Calculations on SrScSn (P4/nmm) with HSE06 yield a density of states within about 0.2 eV of the Fermi level of 1.026 states/eV per atom. With r²SCAN, we obtain for SbSO (I4/mmm) (under uniaxial strain of +1% in the [110] direction) a lowest optical phonon at the zone centre (negative if imaginary) of -120.9 cm⁻¹. With rev-vdW-DF2, we obtain for BaSrMgSb2 (Cmc2_1) a hole mass (harmonic mean over directions) of 0.347 m_e. Calculations on SrNiSeO6 (P312) (cell parameters taken from SrNiTeO6) with GGA-PBEsol (remark: doubtful) yield a mean electronic relative permittivity of 6.436 and a long-wavelength refractive index (mean over directions) of 2.537. With r²SCAN, we obtain for In3GaAsP3 (R3m) a lowest optical phonon at the zone centre (negative if imaginary) of 40.94 cm⁻¹, a mean lattice thermal conductivity at 300 K of 21.22 W/(m K), a lattice thermal conductivity across the c axis at 300 K of 23.07 W/(m K) and a mean lattice thermal conductivity at 300 K with a single isotope of each element of 21.35 W/(m K). With r²SCAN, we obtain for Mg6HgSe3Te4 (R3m) a volume of 30.8 Å³/atom. With PET-OMat-S (machine-learned potential), we obtain for Mg2AuIn (Cmmm) a volume of 20.2 Å³/atom. With MS1, we obtain for VCo (Pm-3m) a volume of 12.1 Å³/atom.